Computed values

At the scalar-relativistic MP2 level, a two-atom system of uncharged Ca and Mo in free space (lowest electronic state found, relative to the separate atoms) (remark: not checked against measurements) shows an interaction energy (0.35 Å apart) of 4067.2 eV, an interaction energy (0.4 Å apart) of 2810.7 eV, an interaction energy (0.45 Å apart) of 2012.5 eV, an interaction energy (0.5 Å apart) of 1484.7 eV, an interaction energy (0.6 Å apart) of 857.2 eV and an interaction energy (0.7 Å apart) of 518.6 eV. According to transition-state theory on optB88-vdW//r2SCAN+rVV10, tetrakis(dimethylamido)molybdenum adsorbed on a full inhibitor layer of bis(dimethylamino)dimethylsilane (bound by SiMe2(NMe2)2 + H* → SiC4H12N* + C2H7N; 1.8 per nm²) on a-Al2O3 with an OH site density of 7.2 sites/nm² (1.11 nm² cell) (remark: not checked against measurements; one patch of a glass that a learned potential made; the slab has a lower form; with estimated vibrations) has a log10 of the rate constant of molecular desorption in s⁻¹ (150 °C) of 9.9, a log10 of the rate constant of molecular desorption in s⁻¹ (250 °C) of 11.6 and a log10 of the rate constant of molecular desorption in s⁻¹ (350 °C) of 12.7. At the rev-vdW-DF2 level, the reaction AlH(Me-amd)* → Al(Me-amd)* + H* on Rh(111) (Me-amd: N,N'-dimethylacetamidinate) (remark: this method puts whole depositions too far uphill) shows a reaction energy (each species adsorbed separately) of -0.01 eV. According to B2GP-PLYP-D3(BJ)//ωB97X-D3(BJ), the gas-phase dissociative ionization e⁻ + GeHEt2 → GeHEt⁺ + C2H5 + 2 e⁻ (remark: not checked against measurements) has a thermochemical threshold energy at 0 K of 10.09 eV. According to r2SCAN with semicore states, an O atom (bonded to 1 Ga and 3 Zn at 1.85 to 2.25 Å) in In-Ga-Zn oxide (amorphous, 1:3:2 metal atomic ratio) (defect-free, quenched sample 4) (remark: such values missed their lab check; a learned potential made the glass) has a quadrupole coupling C_Q of ¹⁷O of -1.76 MHz. According to rev-vdW-DF2 with spin-orbit coupling, a 5-layer stack of MoS2 in AbA CaC BcB CaC AbA stacking (sites lettered from the bottom, anions in capitals) (remark: not checked against measurements) has a mean electrostatic potential at layer 2's atoms minus layer 1's (from the bottom) of 71.2 mV, a mean electrostatic potential at layer 3's atoms minus layer 2's (from the bottom) of 61.9 mV, a mean electrostatic potential at layer 4's atoms minus layer 3's (from the bottom) of -61.9 mV and a mean electrostatic potential at layer 5's atoms minus layer 4's (from the bottom) of -71.2 mV. At the ωB97M-V with measured sublimation enthalpies and rev-vdW-DF2's formation energy of the solid level, the reaction Pt(CH3)3Cp(g) + SiH3CH3(g) → PtSi(s) + CpH(g) + 2 C2H4(g) + 3 H2(g) (remark: this method missed its lab check) shows a reaction enthalpy at 298 K of -1.07 eV. According to r2SCAN, an O atom (bonded to 1 In, 1 Ga and 1 Zn; 1.86 Å from the defect) at interstitial H (charge -1; as a hydroxyl; nearest metals Ga at 2.3 Å, Zn at 2.5 Å, Zn at 2.5 Å, Zn at 2.5 Å and Ga at 2.6 Å) in In-Ga-Zn oxide (amorphous, 4:2:3 metal atomic ratio) (remark: not checked against measurements; a learned potential made the glass; it may ionize in a larger cell; metals trap two of the electrons, and in HSE06 such forms are almost never as stable as charge +1; without the cell's charged background, about 0.2 eV higher per unit of positive charge; with the core hole its sign may differ) has an initial-state O 1s binding-energy shift (relative to its element's mean in the defect-free film) of -0.02 eV and an initial-state O 1s binding-energy shift (relative to the same atom without the defect) of -0.07 eV.